First-principles data

| Crystal | Symmetry | System | Theory | Remark | m$_{e}$* [mₑ] | experiment |
|---|---|---|---|---|---|---|
| In$_{3}$GaTe$_{4}$ | I422 | biaxially strained by +3% in the (001) plane | PBEsol | doubtful: the gap is so narrow that the bands may be inverted | 0.28 | - |
| H2TeO4 | P212121 | -2.25% biaxial strain in the (001) plane, other dimensions held | rev-vdW-DF2 | - | 0.54 | - |
| SnS | Cmcm | on the lattice of SnSe | rev-vdW-DF2 | - | 0.16 | unstrained SnS (Pnma): electron mass 0.45 m_e (density-of-states, approximate) |
| NaI | Fm-3m | -3% uniaxial strain along [111] | PBEsol | - | 0.26 | - |
| ScAl2B2N5 | R3m | - | PBEsol | - | 2.05 | - |
| ZnBi2Te4 | - | sheet, +1.2% biaxial strain in its plane | PBE | doubtful | 0.24 | - |
| Sr$_{3}$HfSn$_{2}$O$_{9}$ | P4/mmm | - | PBEsol | - | 0.27 | - |
| MgSiO$_{3}$ | C2/m | - | optB88-vdW | - | 0.43 | - |
| perovskite SrTaNO2 | I4/mcm | +1.5% biaxial strain in the (100) plane | r2SCAN | - | 0.48 | - |
| Y2ZnO4 | R3m | -1.5% biaxial strain in the (11-20) plane | revPBE | - | 0.41 | - |
| GaAl$_{2}$PAs$_{2}$ | Cm | -2.25% biaxial strain in (001), no Poisson relaxation | AM05 | - | 0.32 | - |
| Ga$_{3}$AlP$_{4}$ | P3m1 | - | GLLB-SC | - | 0.37 | - |
| LaNbO$_{4}$ | Cmmm | - | r2SCAN | - | 0.82 | - |
| Y$_{3}$Sc$_{2}$GaN$_{6}$ | P3m1 | biaxially strained by +1.6% in the (11-20) plane | PBEsol | doubtful: the gap is so narrow that the bands may be inverted | 0.22 | - |
| Zn$_{2}$SnGeO$_{6}$ | R3 | - | r2SCAN | - | 0.23 | - |
| CsNa2CuTe2 | P4mm | - | PBEsol | - | 0.13 | - |
| MgHfSi$_{2}$O$_{7}$ | C2 | biaxially strained by -1.2% in the (010) plane | PBEsol | - | 0.70 | - |
| CSi$_{2}$O$_{6}$ | C2 | - | PBEsol | - | 0.53 | - |
| InAlP2 | P3m1 | - | optB88-vdW | - | 0.39 | - |
| HfZrNi$_{2}$Sn$_{2}$ | R3m | under uniaxial strain of +2% in the [0001] direction | PBE | - | 0.51 | - |
| BaSrZr$_{2}$O$_{6}$ | P4/mmm | - | PBE | - | 0.51 | - |
| 2H delafossite AlCuO$_{2}$ | - | under 3 GPa | PBE+SOC | - | 0.66 | - |
| Mg$_{3}$Ti$_{2}$O$_{7}$ | Cmc2$_{1}$ | - | mBJ | doubtful | 2.37 | - |
| Li$_{6}$MoO$_{6}$ | R-3 | - | PBE | doubtful | 1.39 | - |
| ZrSi$_{4}$GeN$_{8}$ | I-4 | biaxially strained by -0.8% in the (001) plane | PBE | - | 0.47 | - |
| ScAlN$_{2}$ | R-3m | +2% biaxial strain in (11-20), no Poisson relaxation | TPSS | doubtful | 0.38 | - |
| Ga$_{2}$S$_{2}$Te | I4$_{1}$md | biaxially strained by +2.4% in the (001) plane | PBEsol | - | 0.42 | - |
| KLaSn$_{2}$O$_{6}$ | P4/mmm | - | r2SCAN+D3(BJ) | - | 0.22 | - |
| RbInTe$_{2}$ | I4/mcm | - | PBEsol | - | 0.32 | - |
| Pb$_{3}$GeS$_{4}$ | Cm | under 3 GPa | rev-vdW-DF2 | - | 0.34 | - |
| WSe$_{3}$ | P4/ncc | - | PBE | - | 0.71 | - |
| Cs$_{4}$ZrSnI$_{12}$ | R-3m | biaxially strained by +0.75% in the (11-20) plane | rev-vdW-DF2 | - | 0.45 | - |